Simulation summary

As measured, Si0.5Ge0.5 (alloy, amorphous) has an optical gap of 1.45 eV (film, hydrogenated a-Si,Ge:H, about 50 at.% Ge, glow discharge, Tauc plot). Calculations on SiGe (Pmma) (+3.6% shear strain between [010] and [100]) with GW (G0W0 from PBE) yield a calculated energy gap of 0.6 eV.

When GaAs (sphalerite, F-43m) is measured, the band gap is 1.42 eV (298 K). Calculations on wurtzite GaAs (P63mc) with WC yield a calculated energy gap of 0.3 eV.

Calculations on Zr2Ti4NbN7 (R-3m) with rSCAN yield a calculated energy gap of 0.0 eV.

In the lab, CsCl (Pm-3m) at ambient pressure shows a band gap of 8.2 eV. With DFT-LDA, we obtain for alpha-CsCl (Pm-3m) (at 2 GPa) a calculated energy gap of 4.9 eV.

With PBE0@PBE, we obtain for MgZrO$_3$ (Pm$\bar{3}$m) a calculated energy gap of 2.8 eV.

Calculations on Cu$_2$ScAlO$_4$ (P$\bar{3}$m1) (with the lattice vectors of Cu$_2$GaAlO$_4$) with GW (G0W0 from PBEsol) yield a calculated energy gap of 3.1 eV.

Calculations on TaMnCoAl (F$\bar{4}$3m) (+1.5% axial strain in the [110] direction) with r2SCAN meta-GGA yield a calculated energy gap of 0.3 eV.

With PBE0, we obtain for Sn$_2$CSi$_5$ (Cmm2) (-2.25% axial strain in the [010] direction) (remark: doubtful: the k-points may have missed a band edge, or a crossing of bands) a calculated energy gap of 0.4 eV.

Calculations on InGaAl2Se6 (R3) (+3.38% shear strain between [0001] and [1-100]) with HSE06@PBE yield a calculated energy gap of 1.0 eV.

Measurements on As (amorphous) find a band gap of 1.18 eV (300 K). Calculations on simple cubic As with optB88-vdW yield a calculated energy gap of 0.0 eV.

With TPSS, we obtain for MgCdZn$_2$O$_4$ (P3m1) a calculated energy gap of 0.5 eV.

With HSE06 hybrid DFT, we obtain for a freestanding sheet of MoSe$_2$ (under an in-plane biaxial strain of +1.5%) a calculated energy gap of 1.7 eV.